First-principles data

Q: What does PET-OMat-S (machine-learned potential) give for CoPdNi6Ge4 in P4mm (1 + 1 superlattice)?
A: The bulk modulus is 166 GPa.

Task: estimate the PET-OMat-S (machine-learned potential) result for Hf2GaB in R3m.
Answer: bulk modulus 109 GPa

Task: estimate the MACE-MPA-0 (machine-learned potential) result for EuCaMgPAs in Cmc2_1.
Answer: bulk modulus 47 GPa

Q: What does PET-OMat-S (machine-learned potential) give for CoPdB2 in Pmc2_1 (1 + 1 superlattice)?
A: The bulk modulus is 226 GPa.